Formula  Space group  Method  Result
Ba4CaMg3  Pmmm  r2SCAN meta-GGA  interband contribution to ε_2 at 3 eV 6.8; interband contribution to ε_2 at 5 eV 1.8
SrSbAs  Cm  r²SCAN+rVV10  interband contribution to ε_2 at 3 eV 16; interband contribution to ε_2 at 5 eV 9.8
Sr2Rh3CuAs4  P-4m2  r2SCAN meta-GGA  interband contribution to ε_2 at 0.5 eV 69; interband contribution to ε_2 at 0.75 eV 42; interband contribution to ε_2 at 1 eV 27; interband contribution to ε_2 at 1.25 eV 19; interband contribution to ε_2 at 1.5 eV 16; interband contribution to ε_2 at 2 eV 7.9
Fe4Ga  I4/m  r2SCAN meta-GGA  interband contribution to ε_2 at 3 eV 13; interband contribution to ε_2 at 5 eV 6.3
Hf3Ir2In3  P-62m  r2SCAN meta-GGA  interband contribution to ε_2 at 3 eV 16; interband contribution to ε_2 at 5 eV 13
Pd3Au  Imm2  r2SCAN meta-GGA  interband contribution to ε_2 at 3 eV 10; interband contribution to ε_2 at 5 eV 5.2
La3Pt2Ga4  C2/m  r2SCAN meta-GGA  interband contribution to ε_2 at 3 eV 12; interband contribution to ε_2 at 5 eV 9.4
Cu4Zn3Al2  P-3m1  r2SCAN meta-GGA  interband contribution to ε_2 at 3 eV 18; interband contribution to ε_2 at 5 eV 5.3
Sc4Ni2PdZn  R-3m  r2SCAN meta-GGA  interband contribution to ε_2 at 3 eV 9.4; interband contribution to ε_2 at 5 eV 8.9
Sr2Mg2Ga  C2/c  r2SCAN meta-GGA  interband contribution to ε_2 at 3 eV 6.2; interband contribution to ε_2 at 5 eV 2.7
VRh2Ir8  C2/m  r2SCAN meta-GGA  interband contribution to ε_2 at 3 eV 21; interband contribution to ε_2 at 5 eV 7.0
Sc5Ru6Al  Immm  r2SCAN meta-GGA  interband contribution to ε_2 at 3 eV 14; interband contribution to ε_2 at 5 eV 14
BaCuBi  P-6m2  r²SCAN+rVV10  interband contribution to ε_2 at 0.5 eV 1.0; interband contribution to ε_2 at 0.75 eV 4.7; interband contribution to ε_2 at 1 eV 5.1; interband contribution to ε_2 at 1.25 eV 5.2; interband contribution to ε_2 at 1.5 eV 7.3; interband contribution to ε_2 at 2 eV 20
HfRhIrSn  F-43m  r2SCAN meta-GGA  interband contribution to ε_2 at 0.5 eV 120; interband contribution to ε_2 at 0.75 eV 43; interband contribution to ε_2 at 1 eV 25; interband contribution to ε_2 at 1.25 eV 13; interband contribution to ε_2 at 1.5 eV 8.5; interband contribution to ε_2 at 2 eV 12
MoAlB4  Immm  r2SCAN meta-GGA  interband contribution to ε_2 at 3 eV 11; interband contribution to ε_2 at 5 eV 12
Ba2GaSb2  C2/m  r²SCAN+rVV10  interband contribution to ε_2 at 0.5 eV 6.1; interband contribution to ε_2 at 0.75 eV 5.0; interband contribution to ε_2 at 1 eV 5.6; interband contribution to ε_2 at 1.25 eV 7.1; interband contribution to ε_2 at 1.5 eV 8.7; interband contribution to ε_2 at 2 eV 9.7
Mg5Ga2Sn2  Cmce  r2SCAN meta-GGA  interband contribution to ε_2 at 3 eV 12; interband contribution to ε_2 at 5 eV 2.9
Sr2NiIr3Sn4  P-4m2  r2SCAN meta-GGA  interband contribution to ε_2 at 0.5 eV 77; interband contribution to ε_2 at 0.75 eV 55; interband contribution to ε_2 at 1 eV 38; interband contribution to ε_2 at 1.25 eV 26; interband contribution to ε_2 at 1.5 eV 20; interband contribution to ε_2 at 2 eV 13
HfPt5  Cmmm  r2SCAN meta-GGA  interband contribution to ε_2 at 3 eV 16; interband contribution to ε_2 at 5 eV 11
Nb2MnCo9  P4/mmm  r2SCAN meta-GGA  interband contribution to ε_2 at 0.5 eV 61; interband contribution to ε_2 at 0.75 eV 52; interband contribution to ε_2 at 1 eV 54; interband contribution to ε_2 at 1.25 eV 50; interband contribution to ε_2 at 1.5 eV 37; interband contribution to ε_2 at 2 eV 36
ZrNb5  Cmmm  r2SCAN meta-GGA  interband contribution to ε_2 at 3 eV 17; interband contribution to ε_2 at 5 eV 18
delta-niobium nitride  -  r2SCAN meta-GGA  interband contribution to ε_2 at 0.5 eV 59; interband contribution to ε_2 at 0.75 eV 24; interband contribution to ε_2 at 1 eV 12; interband contribution to ε_2 at 1.25 eV 8.1; interband contribution to ε_2 at 1.5 eV 6.2; interband contribution to ε_2 at 2 eV 5.5
Y6AsP2Te3  C2/m  r²SCAN+rVV10  interband contribution to ε_2 at 3 eV 6.9; interband contribution to ε_2 at 5 eV 10
Ni2PtZn  I4/mmm  r2SCAN meta-GGA  interband contribution to ε_2 at 0.5 eV 76; interband contribution to ε_2 at 0.75 eV 52; interband contribution to ε_2 at 1 eV 40; interband contribution to ε_2 at 1.25 eV 39; interband contribution to ε_2 at 1.5 eV 36; interband contribution to ε_2 at 2 eV 22